The etch step (*O)3TiF + H2O(g) → (*O)2TiF(OH)···*OH (H2O adding across the Ti-O back bond; Ti in place of the reacting Si atom) on α-cristobalite SiO2(101) with 4.9 single silanols per nm² (1.63 nm² cell) was studied in HSE06-D3(BJ)//r2SCAN+rVV10, where its theoretical E_gap (thin slab, incl. surface states, before reaction) equals 6.39 eV, its vacuum-aligned HOMO level of the starting slab equals -9.16 eV, its lowest unoccupied orbital energy of the initial slab on the absolute vacuum scale equals -2.77 eV, its theoretical band gap of the thin slab at the transition state, including surface states equals 5.79 eV and its theoretical E_g of the thin slab with adsorbed products, surface states included equals 5.90 eV.